{"formula": "Ta diffusion along the Σ13 (31-40)[0001] symmetric tilt grain boundary in hcp Ru", "xc": "r2SCAN", "remark": "this method missed its lab check; may depend on the cell's width", "migration barrier of the Ta interstitial or interstitialcy (along [0001]) [eV]": 1.54, "migration barrier of the Ta interstitial or interstitialcy (along [5-720]) [eV]": 1.97}
{"formula": "PdSi", "sg": "Pnma, no. 62", "case": "isostructural with MnP, axes chosen so that b < a < c, pulled parallel to [001], only the axial stress nonzero", "xc": "RPBE", "remark": "not checked against measurements", "engineering tensile strain at the peak stress [%]": 15}
{"formula": "clean rutile TiO₂(110) slab", "case": "ordered monolayer of the thiol C12H10S (R-SH → RS* + H*, R = biphenyl-4-yl, H* on a surface anion)", "xc": "r2SCAN+rVV10 on rev-vdW-DF2 geometries", "remark": "not checked against measurements; sensitive to the slab's thickness; a small difference, which magnifies errors", "reaction energy per added molecule (on going from 2.61 to 3.49 per nm², negative if favourable) [eV]": -0.9}
{"formula": "GaAs", "case": "Ti-on-Ga substitution, net charge: -1, number of unpaired electrons: 2", "xc": "PBEsol", "remark": "from a small supercell, whose images affect the defect strongly; the force constants are rough; sensitive to a small gap between the defect's levels", "stretching force constant between Ti and As (the 4 nearest As) [eV/Å²]": 6.8}
{"formula": "(101) face of α-cristobalite SiO₂ carrying 4.9 Si-CH₃ per nm²", "case": "etch step (*O)3Si(CH3) + HF(g) + HF(g) → (*O)3SiF + CH4(g) + HF(g) (HF replacing CH3, with a second HF as the proton's relay), cell area 1.63 nm²", "xc": "transition-state theory on rev-vdW-DF2//r2SCAN+rVV10", "remark": "r2SCAN+rVV10 missed its lab check on barriers", "log10 of the rate constant of crossing the barrier in s⁻¹ (from the adsorbed state, 25 °C)": -23.2, "log10 of the rate constant of crossing the barrier in s⁻¹ (from the adsorbed state, 250 °C)": -8.4, "log10 of the rate constant of crossing the barrier in s⁻¹ (from the adsorbed state, 600 °C)": -0.5}
{"formula": "In-site P near the Al₂O₃/InP(001) interface with indium-terminated InP", "case": "8.6 Å into the InP from interface 2, the lower cation-terminated (001) face of InP against Al2O3, at a site bonded to 4 P", "xc": "HSE06", "remark": "one site in one model; this method missed its lab check", "isotropic P-31 hyperfine coupling of the atom with the most spin (charge state +1) [MHz]": 792.2}
{"formula": "F⁻-mediated splitting of Ti(OH)₂F-OTi(OH)₃ (TiO₂ model cluster) at its Ti–O bond under aqueous conditions", "case": "3 additional explicit waters, etchant concentration 1 mol L⁻¹, via initial coordination of the entering ligand to the metal, not the lowest route located", "xc": "ωB97M-V/C-PCM//B3LYP-D4", "remark": "this method missed its lab check; the metal has fewer neighbors than in many solids, so may react far more easily than its film; the metal may hold too few waters; ωB97M-V's barriers on metals are below measured ones; forms with a further bridge, which can be much lower, were left out", "Gibbs energy barrier at 25 °C (largest rise from the reactants or any minimum reached first) [kJ/mol]": 52.8}
{"formula": "pristine Mo(110)", "case": "surface Mo atom (bonded to 10 Mo, and to O of the adsorbate; 0.1 Å above the adsorbate-free surface's top heavy atom; one of 3 alike) beside intact adsorbed Si(nPr)(OMe)3, surface coverage 0.65 nm⁻²", "xc": "r2SCAN ΔSCF on r2SCAN+rVV10 geometries", "remark": "its lab check passed, but had no case like this; at best metastable, as a reacted form is lower", "core-level Mo 3d5/2 binding energy (from the Fermi level, calibrated to one measured line) [eV]": 227.80, "core-level Mo 3d5/2 binding-energy shift (relative to the substrate's own line) [eV]": -0.10, "initial-state part of the Mo 3d5/2 shift (relative to the substrate's own line) [eV]": 0.06, "final-state (screening) part of the Mo 3d5/2 shift (relative to the substrate's own line) [eV]": -0.16}
{"formula": "HfZrO₄", "sg": "Pc, no. 7", "case": "pair made of a Si-on-Hf substitution and an O vacancy, polar orthorhombic phase, Hf and Zr in alternate (001) planes, charge +2, at a 3-fold site of O, C1 symmetry, local vibrational mode: the highest of 2, mainly a stretch of O-Si", "xc": "r2SCAN", "share of the mode's kinetic energy (on an O 1.67 Å from the defect's Si)": 0.49, "share of the mode's kinetic energy (on the defect's Si)": 0.28, "share of the mode's kinetic energy (on an O 1.70 Å from the defect's Si)": 0.03}
{"formula": "F-terminated amorphous Al₂O₃ (7.2 F nm⁻²)", "case": "surface Al atom (bonded to F and 3 O, and to O of the adsorbate; 1.5 Å below the adsorbate-free surface's top heavy atom) beside intact adsorbed AlMe2(OiPr), surface coverage 0.90 nm⁻²", "xc": "PBEsol ΔSCF on r2SCAN+rVV10 geometries", "remark": "its lab check passed, but had no case like this; one small patch, and a learned potential made the glass; the surface is metastable, as it has a lower form; a bond of the surface opens", "core-level Al 2p3/2 binding-energy shift (relative to the substrate's own line) [eV]": 0.35}
{"formula": "fluorinated bixbyite In₂O₃(111) (3.4 bridging F nm⁻²)", "case": "recoil ejection of O from the surface, individual trajectory of oxygen recoiling perpendicularly outward from 1.83 Å below the slab's highest atom, initial kinetic energy 8.18 eV, 4 O–In bonds to the surface, 0 K, 1.78 nm² cell", "xc": "r2SCAN molecular dynamics", "kinetic energy of the O along the normal (at 62.97 fs) [eV]": 0.71, "kinetic energy of the O along the normal (at 79.06 fs) [eV]": 0.56}
{"formula": "CH₃CH(CH₃)NCHCHNC(CH₃)CH₃(ads) → CH₃CH(CH₃)NCHCNC(CH₃)CH₃(ads) + H(ads) on the Ni(111) surface", "xc": "harmonic transition-state theory on rev-vdW-DF2", "remark": "this method missed its lab check on barriers", "log10 of the forward rate constant in s⁻¹ (200 °C)": 10.3, "log10 of the forward rate constant in s⁻¹ (300 °C)": 10.8, "log10 of the forward rate constant in s⁻¹ (400 °C)": 11.2, "log10 of the backward rate constant in s⁻¹ (300 °C, per site at unit coverages)": 7.7}